## LaSc2Mg3 (space group P4/mmm)
DFT (PBEsol) results
B0: 45 GPa

## Cd4SnS5 (space group I4/mmm)
DFT (PBEsol) results
remark: without LO-TO splitting
highest-frequency Γ mode without LO–TO splitting: 264 cm⁻¹